Formula, Case, Theory, Remark, Result
cubic AlP, on the lattice of GaP, GFN1-xTB (tight binding), -, shear modulus (VRH average) 35.38 GPa; polycrystalline Young's modulus (Hill) 87.68 GPa; elastic stiffness c11 89.14 GPa; elastic stiffness c12 39.43 GPa; elastic stiffness c44 44.83 GPa; Hill-averaged Poisson ratio 0.239
GeBiSbTe4, "2D sheet, -1% uniaxial strain in its plane, at right angles to a shortest lattice vector", HSE06, doubtful, valence band maximum below the vacuum level 5.43 eV